Calculated properties

optB88-vdW//rev-vdW-DF2 run on the reaction SiCl4* → SiCl3* + Cl* on W(110) (remark: the same calculation in rev-vdW-DF2 missed its lab check; the saddle is mainly another motion than the bond's breaking) finished: forward activation barrier from the adsorbed reactant = 0.11 eV, Ea,app (from the gas-phase reactant) = -0.51 eV
optB88-vdW//rev-vdW-DF2 run on SiH₄_ads → SiH₃_ads + H_ads on silicon-terminated NbSi₂(101̄2) (remark: the same calculation in rev-vdW-DF2 missed its lab check) finished: forward activation barrier from the adsorbed reactant = 0.05 eV, Ea,app (from the gas-phase reactant) = -0.64 eV
rev-vdW-DF2 run on the reaction RuO(tmm)* → Ru(tmm)* + O* on Ru(10-15), tmm: trimethylenemethane (remark: this method missed its lab check) finished: forward activation barrier from the adsorbed reactant = 0.78 eV
rev-vdW-DF2 run on decomposition of an adsorbed C6 chain to adsorbed CCCCC and a carbon adatom on the (211) surface of rhodium, chain-C6: a chain of bare carbon atoms (remark: this method missed its lab check) finished: forward activation barrier from the adsorbed reactant = 1.12 eV
r²SCAN+rVV10//rev-vdW-DF2 run on *IrI₂ → *IrI + *I on the Al/Ir-terminated IrAl(110) facet (remark: the same calculation in rev-vdW-DF2 missed its lab check) finished: forward activation barrier from the adsorbed reactant = 0.75 eV
optB88-vdW//rev-vdW-DF2 run on bond scission of adsorbed CH₃C(O)CHC(O)CHO that gives CH₃C(O)CHC(O)CO* and H* on copper (111) (remark: the same calculation in rev-vdW-DF2 missed its lab check) finished: forward activation barrier from the adsorbed reactant = 0.92 eV
RPBE//rev-vdW-DF2 run on AlH₃Cl_ads → AlH₂Cl_ads + H_ads on aluminum-terminated RuAl(100) finished: forward activation barrier from the adsorbed reactant = 0.93 eV
rev-vdW-DF2 run on the reaction COH* → CO* + H* on Al-terminated θ-CuAl2(001) (remark: this method missed its lab check) finished: forward activation barrier from the adsorbed reactant = 0.95 eV
rev-vdW-DF2 run on the reaction MoO(OH)F2* → MoOF2* + OH* on Mo(110) (remark: this method missed its lab check; the saddle has no imaginary mode on a rigid slab) finished: forward activation barrier from the adsorbed reactant = 0.43 eV
RPBE//rev-vdW-DF2 run on *CH₃OH → *CH₃O + *H on the N/Ti-terminated TiN(100) facet finished: forward activation barrier from the adsorbed reactant = 0.45 eV, Ea,app (from the gas-phase reactant) = 0.31 eV
rev-vdW-DF2 run on the reaction CNC(CH2)NC* → CNCNC* + CH2* on Ni(111) (remark: this method missed its lab check) finished: forward activation barrier from the adsorbed reactant = 1.84 eV
r²SCAN+rVV10//rev-vdW-DF2 run on the reaction CH3CH2CH2CH* → CH3CH2CH2C* + H* on Si-terminated C49-TiSi2(021) (axes a < c < b) (remark: the same calculation in rev-vdW-DF2 missed its lab check) finished: forward activation barrier from the adsorbed reactant = 0.73 eV
optB88-vdW//rev-vdW-DF2 run on the reaction SiH2I2* → SiH2I* + I* on Si-terminated tetragonal MoSi2(112) precovered with 16.9 Si per nm², 1.24 nm² cell (remark: the same calculation in rev-vdW-DF2 missed its lab check on clean surfaces' barriers; the surface itself rearranges; the layer rearranges into a lower form than its reference; the layer has a lower arrangement that the search missed; counts from the reactant's rearranged layer) finished: forward activation barrier from the adsorbed reactant = 0.25 eV, activation barrier for the back reaction starting from separately adsorbed products = 1.66 eV
r²SCAN+rVV10//rev-vdW-DF2 run on process Al(Me-amd)(CH₃)₂_ad → Al(Me-amd)(CH₃)_ad + CH₃_ad on the Al/Rh-terminated RhAl(110) slab, Me-amd: N,N'-dimethylacetamidinate (remark: the same calculation in rev-vdW-DF2 missed its lab check) finished: forward activation barrier from the adsorbed reactant = 0.13 eV, Ea,app (from the gas-phase reactant) = -1.76 eV
rev-vdW-DF2 run on the reaction CH3NHCH2* → CH3NHCH* + H* on Si-terminated MnP-type RhSi(011) (axes b < a < c) (remark: this method missed its lab check) finished: forward activation barrier from the adsorbed reactant = 0.75 eV
RPBE//rev-vdW-DF2 run on Ir(111): cyclo[CH₂CH₂CH₂CH₂CH₂CH₂CH₂CH₂]* → cyclo[CH₂CH₂CH₂CH₂CH₂CH₂CH₂CH]* + H* (remark: the reactant is unbound in this method, so this means little) finished: forward activation barrier from the adsorbed reactant = 0.89 eV
optB88-vdW//rev-vdW-DF2 run on reaction C6H6* → cyclo[CCHCHCHCHCH]* + H* on Al-terminated γ-TiAl(110) (remark: the same calculation in rev-vdW-DF2 missed its lab check) finished: forward activation barrier from the adsorbed reactant = 1.43 eV, Ea,app (from the gas-phase reactant) = 0.87 eV
rev-vdW-DF2 run on Ir(CH₂CHCH₂)₂(ads) → Ir(CH₂CHCH₂)(CH₂CCH₂)(ads) + H(ads) on Si-terminated IrSi(011) (axes b < a < c) (remark: this method missed its lab check) finished: forward activation barrier from the adsorbed reactant = 0.91 eV
optB88-vdW//rev-vdW-DF2 run on the reaction Al(C2H5)2(acac)* → Al(C2H5)2* + acac* on Al/Co-terminated CoAl(110), acac: acetylacetonate (remark: the same calculation in rev-vdW-DF2 missed its lab check; the program warned about an electronic state; DFT didn't follow the whole path) finished: forward activation barrier from the adsorbed reactant = 1.00 eV, Ea,app (from the gas-phase reactant) = -0.91 eV
r²SCAN+rVV10//rev-vdW-DF2 run on Al(N(CH₃)₂)Cl₂* → Al(N(CH₃)₂)Cl* + Cl* on the Al-terminated Al₃Ti(110) surface (remark: the same calculation in rev-vdW-DF2 missed its lab check) finished: forward activation barrier from the adsorbed reactant = 0.29 eV, Ea,app (from the gas-phase reactant) = -2.31 eV
RPBE//rev-vdW-DF2 run on the reaction SiF3I* → SiF2I* + F* on Si-terminated tetragonal WSi2(112) (remark: the reactant is unbound in this method, so this means little) finished: forward activation barrier from the adsorbed reactant = 1.18 eV
rev-vdW-DF2 run on formation of Mo(HCl)N* from Mo(NH)Cl* on the Mo/N-terminated (001) surface of β-Mo₂N (remark: this method missed its lab check; a lower path, on which other bonds change too, may exist; a much lower path may exist) finished: forward activation barrier from the adsorbed reactant = 3.12 eV
rev-vdW-DF2 run on the reaction Si3H8* → SiH3SiH2SiH2* + H* on Si-terminated Mo3Si(110) (remark: this method missed its lab check; it probably has a faster way to split) finished: forward activation barrier from the adsorbed reactant = 0.17 eV, Ea,app (from the gas-phase reactant) = -1.99 eV
RPBE//rev-vdW-DF2 run on CHCHCHC_ads → CHCHCC_ads + H_ads on silicon-terminated CoSi₂(111) finished: forward activation barrier from the adsorbed reactant = 1.57 eV
optB88-vdW//rev-vdW-DF2 run on Al(N(CH₃)₂)Cl₂* → Al(N(CH₃)₂)Cl* + Cl* on the Al-terminated Al₃Ta(110) surface (remark: the same calculation in rev-vdW-DF2 missed its lab check; the top lies below the separated reactants or products) finished: forward activation barrier from the adsorbed reactant = 0.48 eV, Ea,app (from the gas-phase reactant) = -2.26 eV
RPBE//rev-vdW-DF2 run on bond scission of adsorbed CH₃CH(CH₂)OH that gives CH₃C(CH₂)OH* and H* on cobalt (0001) finished: forward activation barrier from the adsorbed reactant = 0.44 eV
optB88-vdW//rev-vdW-DF2 run on CHNH₂_ads → CNH₂_ads + H_ads on silicon-terminated TaSi₂(101̄2) (remark: the same calculation in rev-vdW-DF2 missed its lab check; the surface itself rearranges) finished: forward activation barrier from the adsorbed reactant = 0.96 eV
r²SCAN+rVV10//rev-vdW-DF2 run on the reaction CHNCH2CH2N* → NCH2CH2N* + CH* on Al/Ni-terminated NiAl(110) (remark: the same calculation in rev-vdW-DF2 missed its lab check) finished: forward activation barrier from the adsorbed reactant = 1.04 eV
RPBE//rev-vdW-DF2 run on reaction Co(Cp)* → Co* + (Cp)* on Co/Si-terminated CoSi(100) (remark: a much lower path may exist; DFT didn't follow the whole path) finished: forward activation barrier from the adsorbed reactant = 2.21 eV
r²SCAN+rVV10//rev-vdW-DF2 run on elementary step CH₃NC(CH₃)NCH₂* → CH₃CNCH₂* + CH₃N* on NiSi(111) with mixed Ni/Si termination (remark: the same calculation in rev-vdW-DF2 missed its lab check; the surface itself rearranges) finished: forward activation barrier from the adsorbed reactant = 1.01 eV, Ea,app (from the gas-phase reactant) = -2.64 eV